## tetragonal CdIn2SnAs4 (space group I-42m, tetragonal), free carriers (electrons)
r²SCAN+SOC results
remark: The undoped crystal's own electrons and holes change the coefficient by 10 μV/K or more up to 10¹⁸ per cm³ at 600 K and up to 10¹⁸ at 900 K, and the second set's often at heavier doping and lower temperature too. Those values hang on the gap, and on giving electrons and holes the same relaxation time. r2SCAN usually makes a gap too narrow. HSE06 gives these bands a gap of 0.30 eV
Seebeck coefficient at 600 K and a carrier concentration of 1e+18 cm⁻³: -83 uV/K
Seebeck coefficient at 600 K and a carrier concentration of 1e+19 cm⁻³: -66 uV/K

## tetragonal SrCaMo2O8 (space group I-4m2, tetragonal)
r²SCAN results
ordinary refractive index: 1.734
index of refraction for c-polarized light: 1.824